Simulation summary

GGA-PBE gives SrV2C2 (P4mm) (spins ferromagnetic) a density of states within about 0.4 eV of the Fermi level of 0.712 states/eV per atom, a spin polarisation near the Fermi level of -1.73 % and a largest spin moment on one atom of 0.190 μB.
revTPSS predicts that TiSiGe (C2/m) (ε_biax = +2.4% in the (001) plane) has a density of states within about 0.4 eV of the Fermi level of 0.347 states/eV per atom.
GGA-PBE predicts that NiSnSe (P213) (on the lattice of PtSnSe) has a density of states within about 0.4 eV of the Fermi level of 0.501 states/eV per atom.
GGA-PBE predicts that Co2PAs2Cl (P2_1) (+3.6% [001]/[010] shear strain) (remark: doubtful: the average over energy may be far from the value at the Fermi level itself, and can even change the other way) has a density of states within about 0.4 eV of the Fermi level of 0.343 states/eV per atom.
GGA-PBEsol predicts that WCrN2 (P3m1) (P3m1 chemical order, 6% hetero-pairs) has a density of states within about 0.4 eV of the Fermi level of 0.555 states/eV per atom.
LDA+SOC gives GaBNAs (P3m1) a density of states within about 0.4 eV of the Fermi level of 0.252 states/eV per atom.
GGA-PBEsol gives Mn2SrAs2 (P-3m1) (spin-restricted) a density of states within about 0.4 eV of the Fermi level of 1.140 states/eV per atom and an energy relative to the ferromagnetic start of 270.2 meV per Mn atom.
GGA-PBEsol gives Cu2Cd3MgO6 (P3m1) (ε_biax = +1.6% in the (0001) plane, all other strains zero) a density of states within about 0.4 eV of the Fermi level of 0.305 states/eV per atom, an energy relative to the unstrained cell of 4.493 meV/atom and a mean in-plane stress, positive in tension of 3.590 GPa.
GGA-PBEsol gives L10 AuNi (ferromagnetic (001) sheets with alternating magnetization) (remark: doubtful) a density of states within about 0.4 eV of the Fermi level of 1.126 states/eV per atom and a spin polarisation near the Fermi level of -25.71 %.
GGA-PBE gives CoSrSeO2 (P4/mmm) (constrained to the SrCoSO2 lattice) (remark: doubtful: the average over energy may be far from the value at the Fermi level itself, and can even change the other way) a density of states within about 0.4 eV of the Fermi level of 0.758 states/eV per atom.
r2SCAN+D3(BJ) gives Mo3WSe3Te5 (Pm) (ε_biax = -1.5% in the (001) plane) a density of states within about 0.4 eV of the Fermi level of 0.243 states/eV per atom, an energy relative to the unstrained cell of 6.047 meV/atom and a mean in-plane stress, positive in tension of -2.780 GPa.
GGA-PBE predicts that Fe2GeSi (P-6m2) (+3% biaxial strain in the (0001) plane) has a density of states within about 0.4 eV of the Fermi level of 0.871 states/eV per atom, a spin polarisation near the Fermi level of -57.19 % and a largest spin moment on one atom of 1.143 μB.